formula; symmetry; case; method; result
CsZnTlF4; I4mm; -; DFT-LDA; mean atomic volume 17 Å3/atom
TiMo2AlC2 MAX phase; -; -; LAK; mean atomic volume 12 Å3/atom
Hf2WAl3 intermetallic; R-3m; -1.5% uniaxial strain parallel to [0001]; r2SCAN+SOC; mean atomic volume 17 Å3/atom
La3Al2 intermetallic; Immm; lattice fixed to that of La3In2; r2SCAN meta-GGA; lowest zone-centre optic mode frequency (negative when imaginary) -35.98 cm⁻¹
In4GaN5 (indium gallium nitride); C2/m; -; r2SCAN meta-GGA; mean atomic volume 12 Å3/atom
MgSiPAs; I212121; -; BEEF-vdW; bulk elastic modulus 65 GPa
HgSnBiSb (mercury tin bismuth antimonide); I212121; -; HSE06 hybrid DFT; mean atomic volume 36 Å3/atom
WC-type HfS; P-6m2; -; BLYP; mean atomic volume 18 Å3/atom
BaLaPt2Bi2; P-3m1; -; DFT-LDA; mean density of states in a window of roughly ±0.2 eV centred on EF 0.486 states/eV per atom
TaVPt2 intermetallic; Fmmm; -; GGA-PBEsol; "mean density of states in a window of roughly ±0.4 eV centred on EF 0.744 states/eV per atom; highest Gamma-point phonon wavenumber of the calculated cell 263.4 cm⁻¹"
Ti2Mo2N3; I4/mmm; -; r2SCAN meta-GGA; "ρph(300 K) in the ab plane 26.47 μΩ cm; phonon contribution to the c-axis resistivity at 300 K 20.97 μΩ cm; electron-phonon coupling parameter 0.665; electronic MFP λe (T = 300 K) 4.326 nm"
BaSrCa2O2Te2; P3m1; -; r2SCAN+D3(BJ); reciprocal of the direction-averaged inverse hole effective mass 0.845 mₑ